substrate-free Hf0.5Zr0.5O2 film with a thickness of 6 cation layers, cut parallel to the (001) plane of the polar Pca21 crystal, polar axis c, Hf and Zr in alternate planes, at +3% biaxial strain, with 1 × (OH⁻ added on the positive face and H⁺ added on the negative face) per 28 Å² cell | r2SCAN+rVV10 (remark: not checked against measurements) | mean bond length of OH bound to 2 cations (at the polarization's positive face): 2.30 Å | mean Bader charge of OH bound to 2 cations (at the polarization's positive face): -0.72 e
m-ZrO2 (-111) slab in vacuum (P21/c, 5 cation layers), 2 H2O adsorbed on each surface per 44 Å² cell | r2SCAN+rVV10 (remark: not checked against measurements) | mean bond length of OH bound to 2 cations (at the surface): 2.21 Å | mean Bader charge of OH bound to 2 cations (at the surface): -0.70 e | mean bond length of H2O bound to 1 cation (at the surface): 2.31 Å | mean Bader charge of H2O bound to 1 cation (at the surface): 0.01 e